First-principles data

hybrid DFT (HSE06) predicts that Hf on Al's site next to S on N's site in wurtzite AlN (P63mc) (charge 0, spin 1, about C3v symmetry, nucleus: N with 3 Al at 1.84 to 1.86 Å and 1 Hf at 2.10 Å, 2.1 Å from the atom with the most spin, mean of 3 alike) has a principal ¹⁴N hyperfine value (smallest in size) of 0.94 MHz, a principal ¹⁴N hyperfine value (middle in size) of -2.39 MHz, a principal ¹⁴N hyperfine value (largest in size) of -2.64 MHz and a core-polarization part of the isotropic ¹⁴N hyperfine coupling of -0.34 MHz.